{"formula": "Zr8N7", "sg": "C2/m", "case": "neutral N vacancy (site 2 of 4), 30-atom cell, Zr-rich", "xc": "DFT (PBEsol)", "formation energy [eV]": -0.32}
{"formula": "orthorhombic Ti₂TaAlIr₄Co₈", "sg": "Fmm2", "xc": "MACE-MPA-0 (machine-learned potential)", "transverse speed of sound in a polycrystal [km/s]": 2.861, "elastic Debye temperature [K]": 407.3}
{"formula": "NiAs-type MgTe", "sg": "P63/mmc", "case": "(11-20) surface, 6.3 Å film", "xc": "DFT (PBEsol)", "electron affinity [eV]": 4.39}
{"formula": "orthorhombic Ca₂Pt₂Ge", "sg": "Fdd2", "case": "(100) surface, 7.3 Å film", "xc": "DFT (PBEsol)", "density of states within about 0.2 eV of the Fermi level [states/eV per atom]": 0.617}
{"formula": "triclinic Ba₂Mg₃Si₄", "sg": "P1̄", "xc": "optB88-vdW", "density of states within about 0.4 eV of the Fermi level [states/eV per atom]": 0.239}
{"formula": "hexagonal LuCuO₂", "sg": "P6₃/mmc", "case": "neutral helium in an interstitial position, 32-atom cell", "xc": "hybrid DFT (HSE06)", "calculated widest gap near the Fermi level [eV]": 3.640, "calculated gap between filled and empty levels [eV]": 3.640}
{"formula": "hexagonal V₄ZnGeC₂", "sg": "P6̄m2", "case": "(112̄0) surface, 4.4 Å film", "xc": "DFT (PBEsol)", "work function [eV]": 4.09}
{"formula": "Ta₂AlC MAX phase", "case": "titanium replacing tantalum, 1 in 16", "xc": "HSE12s", "density of states within about 0.4 eV of the Fermi level [states/eV per atom]": 0.255}
{"formula": "tetragonal LaAg₂Al₂", "sg": "I4/mmm", "xc": "DFT (r2SCAN)", "lattice constant a [Å]": 4.533, "lattice constant c [Å]": 10.47}
{"formula": "monoclinic Ca₂Pd₂AsP", "sg": "Cm", "xc": "PBEsol+DMFT", "largest lasting moment of a d shell in the paramagnet [μB]": 0.027, "largest instantaneous moment of a d shell [μB]": 0.674, "mass enhancement of the quasiparticles": 1.014}
{"formula": "cubic ZrIrNiAl", "sg": "F4̄3m", "case": "(110) surface, 6.6 Å film", "xc": "DFT (r2SCAN)", "mean distance to the nearest neighbour [Å]": 2.597, "distance between the film's outermost nuclei [Å]": 4.595, "shortest distance between two atoms [Å]": 2.498}
{"formula": "monoclinic Ag₂HgGeSe₃Te", "sg": "Cm", "xc": "MACE-MPA-0 (machine-learned potential)", "bulk modulus [GPa]": 37}
{"formula": "CsGdS2", "sg": "R-3m", "xc": "DFT (r2SCAN)", "largest spin moment on one atom [μB]": 6.766}
{"formula": "trigonal NbW₃S₃Se₅", "sg": "P3m1", "case": "neutral missing sulfur atom (site 1 of 3), 36-atom cell", "xc": "MS-PBEl", "density of states within about 0.4 eV of the Fermi level [states/eV per atom]": 0.302}
{"formula": "hexagonal ordered MoS₀.₅Te₁.₅", "sg": "P6̄m2", "case": "neutral sulfur-on-molybdenum antisite defect (site 2 of 3), 36-atom cell", "xc": "DFT (LDA)", "remark": "doubtful", "net spin moment of the cell [μB]": 0.000}
{"formula": "La5PAs4", "sg": "Immm", "case": "(100) surface, 8.6 Å film", "xc": "PET-OMat-S (machine-learned potential)", "surface energy [J/m2]": 1.02}
{"formula": "orthorhombic Ta₃Mo", "sg": "Immm", "case": "(010) surface, 9.2 Å film", "xc": "TASK", "work function [eV]": 4.53}
{"formula": "trigonal HfZrSbAs", "sg": "P3̄m1", "case": "(112̄0) surface, 9.7 Å film", "xc": "hybrid DFT (HSE06)", "remark": "doubtful: it includes the strain energy of another functional's geometry", "surface energy [J/m2]": 1.51}
{"formula": "orthorhombic CdSnBiSb", "sg": "I2₁2₁2₁", "xc": "BEEF-vdW", "remark": "doubtful: it includes the strain energy of another functional's geometry", "formation energy [eV/atom]": 0.03}
{"formula": "monoclinic Sc₂HfNiCu₂Al₃", "sg": "Cm", "case": "neutral missing aluminum atom (site 2 of 2), 27-atom cell, from the pure elements", "xc": "hybrid DFT (HSE06)", "remark": "doubtful: it includes the strain energy of another functional's geometry", "formation energy [eV]": 2.93}
{"formula": "NiSn", "sg": "P63/mmc", "observed": "NiSn (phase not stated): formation enthalpy -62.7 kJ/mol (298 K)", "xc": "DFT (PBEsol)", "formation energy [eV/atom]": -0.31}
{"formula": "tetragonal Al₂SiTe", "sg": "I4̄2d", "case": "(110) surface, 18.9 Å film", "xc": "HISS", "remark": "doubtful: it includes the strain energy of another functional's geometry", "surface energy [J/m2]": 0.78}
{"formula": "tetragonal NbFeNiGa", "sg": "I4̄m2", "case": "platinum replacing iron, 1 in 8", "xc": "DFT (LDA)", "remark": "doubtful: it includes the strain energy of another functional's geometry", "substitution energy [eV]": -0.33}
{"formula": "tetragonal CaLaZn", "sg": "I4mm", "case": "(100) surface, 3.6 Å film", "xc": "hybrid DFT (HSE06)", "calculated band gap [eV]": 0.00}
{"formula": "TiVGe", "sg": "P4/nmm", "xc": "vdW-DF-cx", "density of states within about 0.2 eV of the Fermi level [states/eV per atom]": 0.589}
{"formula": "Cs2OsO2Cl4", "sg": "I4/mmm", "case": "(100) surface, 7.2 Å film", "xc": "HISS", "electron affinity [eV]": 3.46}
{"formula": "Ge2Si9C", "sg": "Cm", "case": "neutral Si vacancy (site 5 of 5), 36-atom cell, from the pure elements", "xc": "DFT (PBEsol)", "formation energy [eV]": 2.11}
{"formula": "cubic PdHg", "sg": "P2₁3", "xc": "HSE12", "calculated band gap [eV]": 0.00}
{"formula": "tetragonal Ni₄ZnAl₃", "sg": "P4/mmm", "case": "(110) surface, 10.1 Å film", "xc": "DFT (r2SCAN)", "work function [eV]": 4.84}
{"formula": "rhombohedral PbCd₅Se₆", "sg": "R3", "case": "neutral missing cadmium atom (site 2 of 3), 24-atom cell, from the pure elements", "xc": "DFT (LDA)", "remark": "doubtful: it includes the strain energy of another functional's geometry", "formation energy [eV]": 2.00}
{"formula": "rhombohedral IrNi₂AgO₆", "sg": "R3", "case": "selenium replacing oxygen (4-fold site), 1 in 24", "xc": "PBEsol+DMFT", "largest lasting moment of a d shell in the paramagnet [μB]": 1.674, "largest instantaneous moment of a d shell [μB]": 1.835}
{"formula": "tetragonal scheelite bismuth vanadate", "sg": "I4₁/a", "xc": "AM05+U", "calculated widest gap near the Fermi level [eV]": 2.384, "calculated gap between filled and empty levels [eV]": 2.384}